compound & method & VBO (film − the substrate) [eV] & CBO (film − the substrate) [eV] \\
\hline
orthorhombic Ag2BaSnS4(010) on a monoclinic Ba3P14(011) substrate & r²SCAN+rVV10 with HSE06 band edges & 0.138 & -0.976 \\